Computed values

1. ScPdIn2 intermetallic, slab model of the (001) surface, ~11 Å thick, indexed on the ordered crystal's axes: DFT-PBEsol vacuum work function 4.0 eV
2. Zn5CdS5Se in #8, neutral zinc vacancy (site 4 of 5), 36-atom supercell, referenced to the pure elements: WC (remark: doubtful: it includes the strain energy of another functional's geometry) defect formation energy 4.1 eV
3. Mn6Fe3Co2Ni intermetallic in #8: DFT-PBEsol V/N 10 Å³ per atom
4. Sn2HgBi2 intermetallic in #2, (001) face, d_slab = 5.7 Å: DFT-HSE06 (remark: doubtful) DOS near EF (about ±0.2 eV) 0.516 states/eV per atom
5. Cr2Pd3Pt5 in Pm: PET-OMat-S (machine-learned potential) (remark: not the ground state) VRH shear modulus G 77.14 GPa, Hill-averaged Young's modulus 197.1 GPa, maximum phonon frequency at Γ (simulation cell) 208.5 1/cm, mixing enthalpy with respect to I4/m CrPd4 and I4/m CrPt4 -14.66 meV per atom, Poisson's ratio (Voigt–Reuss–Hill average) 0.277, longitudinal sound velocity vl (polycrystalline) 4.015 km/s
6. niobium titanium carbide NbTi5C6 in #164, tungsten substituting for titanium (site 1 of 3), substituted fraction x = 1/20: DFT-HSE06 (remark: doubtful: it includes the strain energy of another functional's geometry) substitution energy E_sub 1.5 eV
7. tantalum iron boride Ta2FeB2 in #127, neutral tantalum-on-iron antisite defect, 30-atom supercell, referenced to the pure elements: DFT-r2SCAN (remark: doubtful: it includes the strain energy of another functional's geometry) defect formation energy 1.0 eV
8. indium aluminum nitride In2AlN3 in #8, neutral nitrogen vacancy (site 6 of 6), 36-atom host supercell: DFT-PBEsol (remark: doubtful) total spin moment ms of the cell 0.231 Bohr magnetons, largest on-site spin moment 0.012 Bohr magnetons
9. TaCo2Ni intermetallic in #166, (0001) face, d_slab = 12.3 Å: MACE-MPA-0 (machine-learned potential) specific surface energy 2.7 J/m²
10. ZnHgSSe in #160, (11-20) face, d_slab = 4.0 Å: DFT-r2SCAN electron affinity 3.9 eV
11. HfIrCuAl in F-43m, (110) surface, 4.4 Å film: vdW-DF-cx (remark: doubtful: it includes the strain energy of another functional's geometry) specific surface energy 2.2 J/m²
12. rubidium thallium iodide RbTlI2 in #166, (10-10) face, d_slab = 7.2 Å: DFT-PBEsol electron affinity 2.0 eV
13. niobium zinc silicide Nb4ZnSi in #124: DFT-r2SCAN DOS near EF (about ±0.4 eV) 0.669 states/eV per atom
14. NbTaMgBa3O9 in #156, neutral barium vacancy (site 2 of 3), 30-atom host supercell: DFT-PBEsol total spin moment ms of the cell 1.95 Bohr magnetons, largest on-site spin moment 0.234 Bohr magnetons
15. tetradymite-type Bi2Te2Se in R-3m, Hf substituting for Bi, 1 in 14: optB88-vdW calculated largest energy gap near the Fermi level 0.601 eV, calculated E_gap (HOMO-LUMO) 0.000 eV; vs expt.: Bi2Te2Se (R-3m): band gap 0.3 eV (n-type)
16. Cr3Co intermetallic in #223, neutral cobalt vacancy, 32-atom host supercell: SOGGA11 DOS near EF (about ±0.4 eV) 1.452 states/eV per atom, spin polarisation of the electronic states near the Fermi level 0.49 %, total spin moment ms of the cell 6.111 Bohr magnetons, largest on-site spin moment 0.448 Bohr magnetons